DFT results

| compound | symmetry | system | functional | surface energy [J m⁻²] |
|---|---|---|---|---|
| Mg<sub>4</sub>Zn<sub>3</sub>(0001) surface | P6<sub>3</sub>/m, No. 176 | film 6.9 angstroms in thickness | r2SCAN | 0.72 |
| InAl2P2As | I-4m2 | (100) surface, 8.0 Å film | SevenNet-l3i5 (machine-learned potential) | 0.71 |